| Formula | Space group | System | Method | Remark | Result |
|---|---|---|---|---|---|
| GaN (0001) slab carrying 0.75 F per top Ga | - | ligand transfer F* + AlCl(CH3)2 → CH3* + AlFCl(CH3), which hands CH3 to a top Ga atom (originally bonded to 3 N and 3 F), 1.40 nm^2 surface supercell | r²SCAN+rVV10 | other bonds change too; the polar slab has an unscreened field | zero-point energy contribution to the activation energy from the adsorbed state 0.00 eV; change in zero-point energy on adsorption, before reaction 0.09 eV; zero-point contribution to the reaction energy with reactants and products both at infinite separation 0.02 eV |
| AlN(0001) with three F for every four top Al atoms and adsorbed HBr | - | coverage 1.00 per nm², reacted: split into Br (on Al) and H (on F), 1 Br-H bond opened | ωB97M-V//r²SCAN+rVV10 | not checked against measurements; the slab has an unscreened polarization field; other products may be lower | reactive adsorption energy relative to the gas-phase molecule (negative = exothermic) -1.18 eV |
| O vacancy with 2 N in place of 2 O beside it near the interface of amorphous Al2O3 on β-Ga2O3(-201) | - | 1.1 angstroms inside the Al2O3 (amorphous) from interface 1 | hybrid DFT (HSE06) | one site in one model; involves a charge at which two N have bonded as N2 or its anion; the defect moves or rebonds away from this site | net magnetic moment (spin only) in charge state +4 0.00 μB |
| Si2H6 on F-covered, Si-terminated TiSi2(111) (C54 phase, F coverage 15.4 nm⁻²) | - | cell cross-section 1.36 nm^2 | rev-vdW-DF2 | this method missed its lab check on clean surfaces; the surface itself rearranges; the layer rearranges into a lower form than its reference; it may split as it lands; the layer has a lower arrangement that the search missed; may include a further rebuilding of the surface | adsorption energy (negative values indicate binding) -0.31 eV |
| interstitial H in amorphous Ga-Zn oxide (Ga:Zn = 5:1) | - | 174-atom sample no. 6 | r²SCAN + transition-state theory | a learned potential made the glass; the activation energy is too high, to judge by measurements | log10 D (cm²/s) at 100 °C, q = +1 -23.3 |
| anatase TiO2 | I4_1/amd, tetragonal | erbium incorporated on the titanium sublattice (Er_Ti) | hybrid DFT (HSE06) | the host's gap is unsure; not checked against measurements; 4f levels left out | ε(+1/−1) − Ev 0.99 eV; Ec − ε(+1/−1) 2.68 eV |
| baddeleyite-type HfO2 | - | complex formed by copper in an interstitial position and scandium incorporated on the hafnium sublattice (Cu_i–Sc_Hf), M_tot = 0 μ_B at q = 0, M_tot = 1 μ_B at q = -1, metastable state at q = 0 | HISS | one charge is never the lowest (negative U); the host also self-traps holes; such values missed their lab check | vertical emission energy for recombination of a valence band hole with the defect in charge state -1 4.54 eV |
| ZnO | P63mc | N on O's site at the threading edge (a-type) dislocation, Burgers vector 1/3⟨11-20⟩, line along [0001], glide plane (1-100), core structure: 8 ring, one defect per 10.4 Å of line | DFT (r2SCAN) | - | dNN(N), bulk, q = 0 1.95 Å; Lowdin charge of N, bulk defect in charge state 0 -1.40 e; Hirshfeld magnetic moment of N in the bulk in charge state 0 0.48 μB; relaxation volume in the bulk, charge state 0 0.2 Å3 |